First-principles data

Q: What does r2SCAN+rVV10 give for a two-dimensional crystal of trigonal TlGaSeTe in P-3m1, #164 (3 ML) (remark: doubtful)?
A: The work function is 4.96 eV.

Task: estimate the r2SCAN+SOC result for a (11-20) slab of rhombohedral ordered Ta0.5Nb0.5C in R-3m, #166 (9.4 Å thick).
Answer: work function 3.85 eV

Task: estimate the DFT (PBE) result for a (0001) slab of rhombohedral VAlO3 in R-3, #148 (4.5 Å thick).
Answer: work function 3.07 eV

Task: estimate the r2SCAN meta-GGA result for a (010) slab of orthorhombic Zr3CN2 in Immm, #71 (6.9 Å thick).
Answer: work function 2.44 eV